Simulation summary

Within HSE, Rb3AuCl2 (space group #139) is found to have a theoretical band gap of 3.4 eV.

MgPb3SeSTe2 (space group #6) was studied in DFT-LDA, where its volume equals 30 Å³ per atom.